First-principles data

SevenNet-0 (machine-learned potential) run on SrHN (Cmcm) (remark: doubtful: the cell is unstable against strain in DFT) finished: GH = 17.20 GPa, Young's modulus E in the Hill approximation = 45.16 GPa, Poisson's ratio (Hill) = 0.313, longitudinal sound velocity vl (polycrystalline) = 4.147 km/s, transverse wave speed cT in a polycrystalline solid = 2.165 km/s, Debye temperature from elastic constants = 289.4 K
MACE-MPA-0 (machine-learned potential) run on ThRh2B2C (I4/mmm) finished: GH = 66.23 GPa, Young's modulus E in the Hill approximation = 178.3 GPa, C11 = 285.4 GPa, C12 = 184.0 GPa, C13 = 120.8 GPa, C33 = 318.6 GPa
DFT (r2SCAN) run on BaAu3TlIn2 (Pm) (remark: doubtful: the differences between the cells may be largely numerical noise or rounding) finished: GH = 21.80 GPa, Young's modulus E in the Hill approximation = 58.42 GPa
rev-vdW-DF2 run on Pb2GeBr6 (P-31m) finished: GH = 7.39 GPa, Young's modulus E in the Hill approximation = 19.24 GPa, C11 = 34.73 GPa, C12 = 12.34 GPa, C13 = 10.09 GPa, C33 = 19.03 GPa
Stillinger-Weber (force field) run on ordered Cd0.8Zn0.2Se (I-4) finished: GH = 31.25 GPa, Young's modulus E in the Hill approximation = 79.13 GPa, C11 = 94.28 GPa, C12 = 35.77 GPa, C13 = 39.28 GPa, C33 = 89.96 GPa
PET-OMat-S (machine-learned potential) run on Y3LuSi4 (Cm) finished: GH = 62.36 GPa, Young's modulus E in the Hill approximation = 151.5 GPa, highest Γ-point phonon frequency of the simulation cell = 366.4 cm-1, Poisson's ratio (Hill) = 0.215, longitudinal sound velocity vl (polycrystalline) = 5.646 km/s, transverse wave speed cT in a polycrystalline solid = 3.403 km/s
PET-OMAD-S (machine-learned potential) run on Lu3TeSe2H3 (R32) finished: GH = 44.47 GPa, Young's modulus E in the Hill approximation = 113.0 GPa, highest Γ-point phonon frequency of the simulation cell = 1073 cm-1, mixing enthalpy with respect to P-6m2 LuTeH and P-6m2 LuSeH = 21.87 meV atom⁻¹, Poisson's ratio (Hill) = 0.270, longitudinal sound velocity vl (polycrystalline) = 3.888 km/s
PET-OMat-S+D3(BJ) (machine-learned potential) run on ordered ZnSn0.25Ge0.75N2 (P1) finished: GH = 85.08 GPa, Young's modulus E in the Hill approximation = 216.5 GPa, highest Γ-point phonon frequency of the simulation cell = 731.4 cm-1, mixing enthalpy with respect to Pna21 ZnGeN2 and Pna21 ZnSnN2 = 10.03 meV atom⁻¹, Poisson's ratio (Hill) = 0.272, longitudinal sound velocity vl (polycrystalline) = 6.651 km/s
PET-OMat-S (machine-learned potential) run on Mo2W2Cr9 (R3m) finished: GH = 66.82 GPa, Young's modulus E in the Hill approximation = 183.2 GPa, highest Γ-point phonon frequency of the simulation cell = 382.9 cm-1, mixing enthalpy with respect to R-3m W4Cr9 and R-3m Mo4Cr9 = 1.525 meV atom⁻¹, Poisson's ratio (Hill) = 0.370, longitudinal sound velocity vl (polycrystalline) = 5.684 km/s
SevenNet-l3i5 (machine-learned potential) run on Y3IrO7 (C2221) (remark: not the ground state) finished: GH = 61.28 GPa, Young's modulus E in the Hill approximation = 160.6 GPa, Poisson's ratio (Hill) = 0.310, longitudinal sound velocity vl (polycrystalline) = 5.875 km/s, transverse wave speed cT in a polycrystalline solid = 3.084 km/s, Debye temperature from elastic constants = 432.6 K
PET-OMat-S (machine-learned potential) run on ordered MnAl0.25Ga0.75Ge (I4mm) finished: GH = 52.40 GPa, Young's modulus E in the Hill approximation = 135.3 GPa, highest Γ-point phonon frequency of the simulation cell = 329.4 cm-1, mixing enthalpy with respect to P4/nmm MnGaGe and P4/nmm MnAlGe = 1.343 meV atom⁻¹, Poisson's ratio (Hill) = 0.291, longitudinal sound velocity vl (polycrystalline) = 5.095 km/s
MACE-MPA-0 (machine-learned potential) run on In2SnBi2 (C2/m) (remark: doubtful) finished: GH = 6.30 GPa, Young's modulus E in the Hill approximation = 17.95 GPa, Poisson's ratio (Hill) = 0.424
PET-OMat-S (machine-learned potential) run on BaPtAuBiSb (P21/m) finished: GH = 22.62 GPa, Young's modulus E in the Hill approximation = 60.83 GPa, Poisson's ratio (Hill) = 0.345, longitudinal sound velocity vl (polycrystalline) = 3.009 km/s, transverse wave speed cT in a polycrystalline solid = 1.465 km/s, Debye temperature from elastic constants = 163.1 K
GFN1-xTB (tight binding) run on Ga6AlN7 (R3m) finished: GH = 54.09 GPa, Young's modulus E in the Hill approximation = 136.9 GPa, C11 = 179.1 GPa, C12 = 61.80 GPa, C13 = 51.49 GPa, C33 = 189.9 GPa
MACE-MPA-0 (machine-learned potential) run on Pt4Cu (I4/m) finished: GH = 63.50 GPa, Young's modulus E in the Hill approximation = 174.2 GPa, C11 = 297.8 GPa, C12 = 186.3 GPa, C13 = 199.1 GPa, C33 = 279.2 GPa
MACE-MPA-0 (machine-learned potential) run on NaSi6 (Cmcm) (remark: doubtful: it relaxed to a cell whose proportions differ from the given one's by over 8%) finished: GH = 34.30 GPa, Young's modulus E in the Hill approximation = 87.42 GPa, Poisson's ratio (Hill) = 0.274, longitudinal sound velocity vl (polycrystalline) = 6.861 km/s, transverse wave speed cT in a polycrystalline solid = 3.826 km/s, Debye temperature from elastic constants = 472.1 K